Simulation summary

| compound | symmetry | system | theory | result |
|---|---|---|---|---|
| monoclinic In₂AlP₂As | Cm, No. 8 | - | PET-MAD-S 1.6+D3(BJ) (machine-learned potential) | shear modulus (VRH average) 33.39 GPa; E_Hill 86.10 GPa; maximum zone-centre phonon frequency ω_max of the modelled cell 421.2 cm⁻¹; ΔE_mix vs. Cm In₃P₂As and Cm Al₃P₂As 13.68 meV/atom; isotropic Poisson ratio (VRH) 0.289; empirically predicted hardness H_V 5.042 GPa |
| hexagonal In₂SrP₂ | P6₃/mmc, No. 194 | neutral V_P, supercell size: 30 atoms, reference: pure elements | DFT (PBE) | formation energy 2.2 eV |